Calculated properties

compound & symmetry & case & method & remark & heat of solution of bulk indium at the Sc-rich limit [eV] & heat of solution of bulk indium at the Al-rich limit [eV] \\
\hline
ScAl & Pm3̄m & In_Sc, rich limits set by the pure elements or spontaneous vacancies, ignoring other compounds & optB86b-vdW on r2SCAN geometries & not checked against measurements & 1.33 & 0.37 \\